Computed values

DFT (PBEsol) run on KHI2 in R-3m, no. 166 finished: static dielectric constant = 7.7
RPA@r2SCAN run on ZrNiGe4 in P4/mmm, no. 123 (remark: doubtful: it includes the strain energy of another functional's geometry) finished: formation energy = -0.20 eV per atom
EAM (force field) run on Pt4PdFe7 in P-1 finished: bulk modulus = 190 GPa
r2SCAN+D3(BJ) run on C4H4TlI3N2 in P-1, no. 2, uniaxial [010] strain of +1.5% (remark: doubtful) finished: electron effective mass = 2.12 electron masses
HSE06+BSE run on Rb2AgAsF6 in Fm-3m, no. 225 finished: binding energy of the lowest direct exciton = 1.746 eV, energy of the lowest bright exciton = 3.760 eV, refractive index at 589 nm with excitons = 1.823
hybrid DFT (HSE06) run on Ca4ZnCu5Ga2 in Amm2 (remark: doubtful: it includes the strain energy of another functional's geometry) finished: formation energy = -0.23 eV per atom
r2SCAN+rVV10 run on ordered Ca2NBr0.5I0.5 in R-3m, no. 166 finished: hole mass (harmonic mean over directions) = 0.833 m_e
hybrid DFT (HSE06) run on In4HgTe3 in Cmmm finished: theoretical band gap = 0.00 eV